DFT results

r2SCAN run on Al3Os3Ge2 [P4/mmm] finished: average volume per atom = 14 Å^3/atom
r2SCAN+U run on Cs3NiO2(O2) [P-1] finished: volumetric mass density = 4.53 g cm⁻³, energy above the convex hull of competing phases = 47 meV per atom
Boltzmann equation in r2SCAN+rVV10 run on Ga3InAs4 [I-42m], temperature: 300 finished: average lattice thermal conductivity at 300 K (r2SCAN+rVV10) = 21.9 W/(m K), lattice thermal conductivity along the least conductive direction at 300 K (BTE, r2SCAN) = 20.94 W/(m K), max-to-min anisotropy ratio of the phonon thermal conductivity at 300 K from r²SCAN BTE calculations = 1.07, mean phonon Γ/ω at 300 K (r2SCAN BTE) = 0.65 %, fraction of the phonon thermal conductivity carried by interband tunneling at 300 K (r2SCAN BTE) = 0.69 %
r2SCAN run on BeCdS2 [I-42d], (102) surface finished: surface energy = 0.5 J m⁻²